Computed values

A tantalum atom occupying a hafnium lattice site (Ta_Hf) in HfO2 [Pca21] (total magnetic moment 0 μB for q = +1 and 1 μB for q = 0) was studied in r2SCAN (remark: from an extrapolated curve; such barriers missed their lab check, and real ones can be far lower), where its classical capture barrier from the configuration-coordinate curves (electron capture at charge +1) equals 0.02 eV.